Computed values

r2SCAN shifted to the HSE06 gap + spin-orbit coupling gives GeSb$_4$Se$_7$ [P$\bar{3}$m1] a refractive index extrapolated to infinite wavelength of 5.19, a clamped-ion dielectric permittivity ε(∞) of 27.0, a refractive index at a wavelength of 589 nm of 5.56, a long-wavelength Δn of 0.433, a 589 nm birefringence of 0.884 and a photon energy at which the direct absorption coefficient reaches 1 μm⁻¹ of 0.60 eV.